Calculated properties

We ran rev-vdW-DF2 on SiH2Cl adsorbed on Si-terminated CoSi2(111) precovered with 2.7 Me-amd per nm² (1.49 nm² cell, Me-amd: N,N'-dimethylacetamidinate) (remark: this method missed its lab check on clean surfaces; the layer has a lower arrangement that the search missed) and found that its formation energy (against SiH4(g), HCl(g) and H2(g)) is -2.19 eV. We ran HSE06 + one-dimensional multiphonon theory on a vacancy–C defect pair (v(As)–C(As)) in GaAs (N↑ − N↓ equivalent to 1 μB at q = -1 and 0 μB at q = -2) (remark: one charge is never the lowest (negative U); the pair isn't bound at some charges; one vibration describes it poorly; such values missed their lab check badly, and real capture can be far faster) and found that its direct multiphonon capture cross-section at 300 K (electron capture at charge -1) is 4.2e-16 cm², its direct multiphonon capture cross-section at 150 K (electron capture at charge -1) is 3.1e-17 cm², its direct multiphonon capture cross-section at 450 K (electron capture at charge -1) is 9e-16 cm², its direct multiphonon capture coefficient at 300 K (electron capture at charge -1) is 2e-08 cm³/s and its activation energy of the capture cross-section near 300 K (electron capture at charge -1) is 0.06 eV. When Ni_i in amorphous La2Hf2O7 (in charge state 0, mean value across supercells) is calculated with PBEsol on r2SCAN geometries (remark: not checked against measurements; a learned potential made the glass), the barrier to migrate 10 Å from its lowest site is 1.47 eV. When wurtzite Zn0.67Mg0.33O doped with Si (4.17% of cation sites), charge-compensated by cation vacancies (4.17% of cation sites) (zero stress, single Zn28Mg16Si2O48 SQS, monodomain state) is calculated with HSE (remark: not checked against measurements), the elastic constant C11 is 187 GPa, the elastic constant C12 is 100 GPa, the elastic constant C13 is 83 GPa, the elastic constant C33 is 166 GPa and the elastic constant C44 is 45 GPa. When one impact of a neutral 50 eV Ar atom on clean TiN(100) surface (θ = 0°, impact parameters 1.08 Å to the topmost N and 1.12 Å to Ti 0.2 Å below the top, T = 0 K, depth z positive into the slab from the highest host atom, z < 0 above it) is calculated with r2SCAN molecular dynamics (remark: one trajectory, not a mean), the kinetic energy of the projectile (at 0.8 fs) is 50.03 eV, the kinetic energy of the projectile (at 5 fs) is 50.01 eV, the kinetic energy of the projectile (at 9.2 fs) is 49.81 eV, the kinetic energy of the projectile (at 13.4 fs) is 48.22 eV, the kinetic energy of the projectile (at 17.8 fs) is 40.37 eV and the kinetic energy of the projectile (at 22.9 fs) is 20.91 eV. We ran GGA-PBEsol on In solute diffusion in the bcc Mo lattice (remark: the same calculation in r2SCAN missed its lab check) and found that its migration barrier of the pair of substitutional In and a vacancy on Mo sites is 1.52 eV. When a P–F defect pair (P(C)–F(C)) in 4H-SiC (4H polytype, charge +1, spin 1/2, on the quasi-cubic site of C and the quasi-cubic site of C, about C1 symmetry, nucleus: C with 4 Si at 1.86 to 1.90 Å, 1.86 Å from the atom with the most spin) is calculated with DD-PBE0 on HSE06 geometries, the isotropic ¹³C hyperfine coupling a is 36.8 MHz, the axial ¹³C hyperfine coupling b (A∥ = a + 2b) is 4.61 MHz and the net spin on the atom (in its Voronoi cell) is 0.062 electrons. When holmium-doped HfO2 in the polar Pca2_1 phase, Ho on 12.5% of cation sites with compensating V_O on 3.12% of O sites (cell and ions relaxed to zero stress, single Hf28Ho4O62 SQS cell, single-domain state, 1 along the long axis, 3 along P measured from the fluorite phase) is calculated with DFT-LDA (remark: not checked against measurements), the elastic constant C11 is 362 GPa, the elastic constant C22 is 396 GPa, the elastic constant C33 is 398 GPa, the elastic constant C23 is 142 GPa, the elastic constant C13 is 132 GPa and the elastic constant C12 is 161 GPa. When Mg at the Σ3 (111)[1-10] symmetric tilt grain boundary in fcc Ir (one solute atom per 0.77 nm²) is calculated with RPBE (remark: only its sign in r2SCAN was checked against measurements), the Rice-Wang change in the work of separation per solute atom (negative if embrittling) (solute at its most stable site on either fracture surface) is -0.47 eV. When a Ge–C defect pair (Ge(Ga)–C(O)) in beta-Ga2O3 (charge 0, spin 1/2, on the Ga site with 4 O at a mean 1.84 Å and the O site with 3 Ga at a mean 1.87 Å, about C1 symmetry, nucleus: O with 1 Ge at 1.81 Å and 3 Ga at 2.03 to 2.22 Å, 2.96 Å from the atom with the most spin) is calculated with HSE, the isotropic ¹⁷O hyperfine coupling a is -6.50 MHz, the axial ¹⁷O hyperfine coupling b (A∥ = a + 2b) is -1.94 MHz, the quadrupole coupling eQVzz/h of ¹⁷O is -4.48 MHz, the field-gradient asymmetry η is 0.23, the net spin on the atom (in its Voronoi cell) is 0.010 electrons and the net s spin on the atom (in its PAW sphere) is 0.001 electrons. When the reaction Ba* + F* + H(Me2amd)(g) → Ba(Me2amd)* + HF(g) (Me2amd = N,N'-dimethylacetamidinate) at a top Ba atom (originally bonded to 7 F) on BaF2(111) (1.48 nm² surface cell) is calculated with r2SCAN+rVV10 (remark: not checked against measurements), the reaction energy of the ligand's uptake is 1.31 eV. When an O atom (neighbours Ga at 1.84 Å (which has 4 O), In at 2.12 Å (5 O), In at 2.21 Å (6 O); 2.47 Å from the defect) at an O vacancy (charge 0; the missing O was bonded to 2 In and 2 Ga; nearest metals Ga at 1.7 Å, Ga at 1.8 Å, In at 2.0 Å, In at 2.4 Å and In at 3.5 Å) in amorphous In-Ga-Zn oxide (In:Ga:Zn = 3:2:1) is calculated with r²SCAN (remark: not checked against measurements; a learned potential made the glass; includes a lasting rearrangement of the glass; with the core hole its sign may differ), the initial-state O 1s binding-energy shift (relative to its element's mean in the defect-free film) is 0.50 eV and the initial-state O 1s binding-energy shift (relative to the same atom without the defect) is 1.04 eV. We ran HSE06 on r2SCAN geometries on an In atom (bonded to 5 O; 3.76 Å from the defect) at an O vacancy (charge 0; the missing O was bonded to 2 In and 1 Ga; nearest metals Ga at 1.6 Å, In at 2.0 Å, In at 2.3 Å, In at 3.6 Å and In at 3.7 Å) in a-InGaO (In:Ga = 1:1) (remark: such values missed their lab check, which had only other elements; a learned potential made the glass; the sign means little, as η is near 1) and found that its quadrupole coupling C_Q of ¹¹⁵In is 155 MHz. When the reaction HCOOH* → COOH* + H* on Ru(0001) precovered with 0.6 cymene per nm² (1.59 nm² cell, cymene: p-cymene) is calculated with optB88-vdW//rev-vdW-DF2 (remark: not checked against measurements), the reaction energy (each species adsorbed separately) is -0.77 eV. We ran LC-ωPBE-D3(BJ)/SMD//B3LYP-D4 with no outer waters on the complexation reaction [Hf(OH)4(H2O)2] + C7H6O2 ⇌ [Hf(C7H5O2)(OH)3(H2O)2] + H2O in aqueous medium (ligand, in any protonation state: benzoate) (remark: not checked against measurements, and ωB97M-V/SMD's mean absolute error on binding constants is 9.3 log units) and found that its log10 of the equilibrium constant at 25 °C is 4.1. We ran r²SCAN on a single H substituting for one O in amorphous In–Sb oxide of composition In:Sb = 5:1 (avg. over sites) (remark: a learned potential made the glass; not checked against measurements) and found that its reaction energy per H of filling the vacancy from H2 gas (negative if favourable) (charge 0 when empty and +1 when filled, Fermi level at the conduction band minimum) is -0.48 eV and its reaction energy per H of filling the vacancy from H2 gas (negative if favourable) (charge +2 when empty and +1 when filled, Fermi level at the conduction band minimum) is 0.51 eV.